| Crystal | Case | Method | Remark | Result |
|---|---|---|---|---|
| Ga atom dissolved interstitially in amorphous AlN | q = +1, cell-to-cell mean | DD-PBE0 on r2SCAN geometries | not checked against measurements; a learned potential made the glass; charge or spin leaves the guest in some cells; a lower path may be missing | barrier to migrate 10 Å from its lowest site 3.68 eV |
| Cu/Cu(1 ML)/Rh(111) with the overlayer pseudomorphic, single adatom | - | transition-state theory on PBEsol | not checked against measurements; the added element's arrangement is assumed | rate per path of hopping in the easiest direction (25 °C) 8e+10 s⁻¹ |